Calculated properties

According to r2SCAN, CoInGa2 intermetallic (Cmcm, No. 63) has an occupation n_4s per Ga atom of 1.1, an E_F-referenced center of mass of the occupied Ga 4s partial DOS of -6.29 eV, an occupation n_4p per Ga atom of 2.1 and an E_F-referenced center of mass of the occupied Ga 4p partial DOS of -3.98 eV.
According to r²SCAN+rVV10, InOCl (Pmmn) has an occupation n_3p per Cl atom of 5.3 and a DOS-weighted average of E − E_VBM over occupied Cl 3p states of -1.54 eV.
According to r2SCAN, BaRh(SO4)2 (P-1) has an occupation n_5p per Ba atom of 6.0, a DOS-weighted average of E − E_VBM over occupied Ba 5p states of -12.38 eV, an occupation n_4d per Rh atom of 7.6, a DOS-weighted average of E − E_VBM over occupied Rh 4d states of -1.17 eV, an occupation n_3p per S atom of 1.2 and a DOS-weighted average of E − E_VBM over occupied S 3p states of -8.05 eV.
At the r2SCAN level, HfTi3Bi intermetallic (C2/m, No. 12) shows an occupation n_5d per Hf atom of 3.1, an E_F-referenced center of mass of the occupied Hf 5d partial DOS of -1.62 eV, an occupation n_3d per Ti atom of 2.9, an E_F-referenced center of mass of the occupied Ti 3d partial DOS of -1.16 eV, an occupation n_6s per Bi atom of 1.6 and an E_F-referenced center of mass of the occupied Bi 6s partial DOS of -11.67 eV.
According to r2SCAN, ScPd5 intermetallic (Cmmm, No. 65) has an occupation n_3d per Sc atom of 1.7, an E_F-referenced center of mass of the occupied Sc 3d partial DOS of -2.63 eV, an occupation n_4d per Pd atom of 9.3 and an E_F-referenced center of mass of the occupied Pd 4d partial DOS of -2.62 eV.
According to r2SCAN, Y6ZnSn2 intermetallic (P-62m, No. 189) has an occupation n_4d per Y atom of 2.1, an E_F-referenced center of mass of the occupied Y 4d partial DOS of -1.33 eV, an occupation n_3d per Zn atom of 9.9, an E_F-referenced center of mass of the occupied Zn 3d partial DOS of -6.94 eV, an occupation n_5s per Sn atom of 1.4 and an E_F-referenced center of mass of the occupied Sn 5s partial DOS of -7.35 eV.
At the r²SCAN+rVV10 level, francium yttrium selenide (FrYSe4) (P4/nbm, No. 125) shows an occupation n_4d per Y atom of 1.8, an occupation n_4p per Se atom of 4.5 and a DOS-weighted average of E − E_VBM over occupied Se 4p states of -3.19 eV.
At the r2SCAN level, Ta8Fe (I4/mmm) shows an occupation n_5d per Ta atom of 4.0, an E_F-referenced center of mass of the occupied Ta 5d partial DOS of -1.88 eV, an occupation n_3d per Fe atom of 6.8 and an E_F-referenced center of mass of the occupied Fe 3d partial DOS of -1.96 eV.
At the r2SCAN level, Sr2Au7In2 (C2/m) shows an occupation n_5d per Au atom of 9.7, an E_F-referenced center of mass of the occupied Au 5d partial DOS of -4.58 eV, an occupation n_5s per In atom of 1.5, an E_F-referenced center of mass of the occupied In 5s partial DOS of -5.64 eV, an occupation n_5p per In atom of 2.4 and an E_F-referenced center of mass of the occupied In 5p partial DOS of -3.22 eV.
According to r²SCAN+U, CuMo3O10·H2O (Pnma, No. 62) has an occupation n_1s per H atom of 0.3 and a DOS-weighted average of E − E_VBM over occupied H 1s states of -6.94 eV.
At the r2SCAN level, Sr3H5Br (Cmcm, No. 63) shows an occupation n_1s per H atom of 1.7, a DOS-weighted average of E − E_VBM over occupied H 1s states of -1.87 eV, an occupation n_4p per Br atom of 5.8 and a DOS-weighted average of E − E_VBM over occupied Br 4p states of -3.70 eV.
At the r2SCAN level, La4RuCd (F-43m) shows an occupation n_5d per La atom of 2.3, an E_F-referenced center of mass of the occupied La 5d partial DOS of -1.39 eV, an occupation n_4f per La atom of 0.2, an E_F-referenced center of mass of the occupied La 4f partial DOS of -1.28 eV, an occupation n_4d per Ru atom of 7.4 and an E_F-referenced center of mass of the occupied Ru 4d partial DOS of -2.07 eV.
At the r2SCAN level, cobalt rhodium sulfide (Co5RhS8) (F-43m, No. 216) shows an occupation n_3d per Co atom of 7.6, a DOS-weighted average of E − E_VBM over occupied Co 3d states of -2.14 eV, an occupation n_4d per Rh atom of 8.0, a DOS-weighted average of E − E_VBM over occupied Rh 4d states of -2.87 eV, an occupation n_3p per S atom of 4.5 and a DOS-weighted average of E − E_VBM over occupied S 3p states of -4.41 eV.
At the r2SCAN level, AgHf(BO3)2 (C2/c, No. 15) shows an occupation n_4d per Ag atom of 9.5, a DOS-weighted average of E − E_VBM over occupied Ag 4d states of -2.68 eV, an occupation n_5d per Hf atom of 1.7, a DOS-weighted average of E − E_VBM over occupied Hf 5d states of -4.53 eV, an occupation n_2p per B atom of 1.0 and a DOS-weighted average of E − E_VBM over occupied B 2p states of -5.13 eV.
According to r²SCAN+rVV10, mercury cadmium sulfide (Hg2CdS3) (Cc, No. 9) has an occupation n_5d per Hg atom of 10, a DOS-weighted average of E − E_VBM over occupied Hg 5d states of -6.34 eV, an occupation n_4d per Cd atom of 10, a DOS-weighted average of E − E_VBM over occupied Cd 4d states of -7.95 eV, an occupation n_3p per S atom of 5.1 and a DOS-weighted average of E − E_VBM over occupied S 3p states of -2.52 eV.
According to r2SCAN, KEu(SeO4)2 (P-1, No. 2) has an occupation n_4p per Se atom of 1.4, a DOS-weighted average of E − E_VBM over occupied Se 4p states of -5.22 eV, an occupation n_2p per O atom of 4.8 and a DOS-weighted average of E − E_VBM over occupied O 2p states of -2.05 eV.
According to r²SCAN+U, bismuth vanadium oxide (Bi12VO20) (I23, No. 197) has an occupation n_6s per Bi atom of 1.7, an E_F-referenced center of mass of the occupied Bi 6s partial DOS of -11.24 eV, an occupation n_6p per Bi atom of 1.4, an E_F-referenced center of mass of the occupied Bi 6p partial DOS of -6.28 eV, an occupation n_3d per V atom of 2.9 and an E_F-referenced center of mass of the occupied V 3d partial DOS of -6.34 eV.
According to r2SCAN, Y4Ru2In5 (P2/m) has an occupation n_4d per Y atom of 2.0, an E_F-referenced center of mass of the occupied Y 4d partial DOS of -2.04 eV, an occupation n_4d per Ru atom of 7.5, an E_F-referenced center of mass of the occupied Ru 4d partial DOS of -1.89 eV, an occupation n_5s per In atom of 1.2 and an E_F-referenced center of mass of the occupied In 5s partial DOS of -5.56 eV.
At the r2SCAN level, europium ytterbium niobium oxide (Eu2YbNbO6) (P2_1/c, No. 14) shows an occupation n_4f per Yb atom of 13.4, a DOS-weighted average of E − E_VBM over occupied Yb 4f states of -1.20 eV, an occupation n_4d per Nb atom of 2.5, a DOS-weighted average of E − E_VBM over occupied Nb 4d states of -6.39 eV, an occupation n_2p per O atom of 4.9 and a DOS-weighted average of E − E_VBM over occupied O 2p states of -4.90 eV.
At the r2SCAN level, BaNi3Ga2 intermetallic (C2/m, No. 12) shows an occupation n_5p per Ba atom of 5.9, an E_F-referenced center of mass of the occupied Ba 5p partial DOS of -13.72 eV, an occupation n_3d per Ni atom of 8.9, an E_F-referenced center of mass of the occupied Ni 3d partial DOS of -1.74 eV, an occupation n_4s per Ga atom of 1.4 and an E_F-referenced center of mass of the occupied Ga 4s partial DOS of -6.61 eV.
According to r²SCAN+rVV10, C18H18N8Pd (P-1, No. 2) has an occupation n_1s per H atom of 0.7 and a DOS-weighted average of E − E_VBM over occupied H 1s states of -5.65 eV.
At the r²SCAN+rVV10 level, C10H18Cu2N4O10 (P-1, No. 2) shows an occupation n_2p per N atom of 4.3, a DOS-weighted average of E − E_VBM over occupied N 2p states of -6.08 eV, an occupation n_1s per H atom of 0.5, a DOS-weighted average of E − E_VBM over occupied H 1s states of -7.19 eV, an occupation n_3d per Cu atom of 9.3 and a DOS-weighted average of E − E_VBM over occupied Cu 3d states of -2.11 eV.
According to r2SCAN, VMnPd2 intermetallic (P4/mmm, No. 123) has an occupation n_3d per V atom of 3.8, an E_F-referenced center of mass of the occupied V 3d partial DOS of -1.74 eV, an occupation n_3d per Mn atom of 5.5, an E_F-referenced center of mass of the occupied Mn 3d partial DOS of -2.89 eV, an occupation n_4d per Pd atom of 9.3 and an E_F-referenced center of mass of the occupied Pd 4d partial DOS of -3.51 eV.
At the r2SCAN level, Ta2Rh4Zn3 intermetallic (C2/m, No. 12) shows an occupation n_5d per Ta atom of 4.0, an E_F-referenced center of mass of the occupied Ta 5d partial DOS of -3.23 eV, an occupation n_4d per Rh atom of 8.4, an E_F-referenced center of mass of the occupied Rh 4d partial DOS of -3.05 eV, an occupation n_3d per Zn atom of 9.9 and an E_F-referenced center of mass of the occupied Zn 3d partial DOS of -7.50 eV.
At the r2SCAN level, Sr2Pd3AgGa4 (P-4m2) shows an occupation n_4p per Ga atom of 2.3 and an E_F-referenced center of mass of the occupied Ga 4p partial DOS of -2.57 eV.
At the r²SCAN+rVV10 level, palladium vanadium selenide (Pd2VSe3) (P2_1/m, No. 11) shows an occupation n_4d per Pd atom of 9.1, an E_F-referenced center of mass of the occupied Pd 4d partial DOS of -3.12 eV, an occupation n_3d per V atom of 3.8, an E_F-referenced center of mass of the occupied V 3d partial DOS of -2.25 eV, an occupation n_4p per Se atom of 4.3 and an E_F-referenced center of mass of the occupied Se 4p partial DOS of -3.73 eV.
According to r2SCAN, CaAg6Zn6 (Immm) has an occupation n_4d per Ag atom of 9.9, an E_F-referenced center of mass of the occupied Ag 4d partial DOS of -5.14 eV, an occupation n_3d per Zn atom of 10 and an E_F-referenced center of mass of the occupied Zn 3d partial DOS of -7.73 eV.
According to r2SCAN, Ba2PN3 (Cmce, No. 64) has an occupation n_5p per Ba atom of 5.9, a DOS-weighted average of E − E_VBM over occupied Ba 5p states of -12.26 eV, an occupation n_3p per P atom of 1.4, a DOS-weighted average of E − E_VBM over occupied P 3p states of -5.67 eV, an occupation n_2p per N atom of 4.5 and a DOS-weighted average of E − E_VBM over occupied N 2p states of -2.33 eV.
According to r2SCAN, lanthanum cobalt aluminum germanide (La2Co4AlGe3) (P-4m2, No. 115) has an occupation n_5d per La atom of 2.3, an E_F-referenced center of mass of the occupied La 5d partial DOS of -2.63 eV, an occupation n_4f per La atom of 0.2, an E_F-referenced center of mass of the occupied La 4f partial DOS of -1.61 eV, an occupation n_3d per Co atom of 7.9 and an E_F-referenced center of mass of the occupied Co 3d partial DOS of -1.85 eV.
According to r2SCAN, cerium thorium nitride (CeTh3N4) (Cmmm, No. 65) has an occupation n_5f per Th atom of 0.6, an E_F-referenced center of mass of the occupied Th 5f partial DOS of -2.48 eV, an occupation n_2p per N atom of 3.9 and an E_F-referenced center of mass of the occupied N 2p partial DOS of -3.46 eV.
According to r2SCAN, V5Ga2C3 (R-3m) has an occupation n_3d per V atom of 3.9, an E_F-referenced center of mass of the occupied V 3d partial DOS of -2.94 eV, an occupation n_4s per Ga atom of 1.2, an E_F-referenced center of mass of the occupied Ga 4s partial DOS of -6.68 eV, an occupation n_4p per Ga atom of 2.3 and an E_F-referenced center of mass of the occupied Ga 4p partial DOS of -3.58 eV.
At the r2SCAN level, titanium tungsten gallium carbide (Ti4W2Ga3C3) (C2/c, No. 15) shows an occupation n_4p per Ga atom of 2.3, an E_F-referenced center of mass of the occupied Ga 4p partial DOS of -3.29 eV, an occupation n_2p per C atom of 3.3 and an E_F-referenced center of mass of the occupied C 2p partial DOS of -4.73 eV.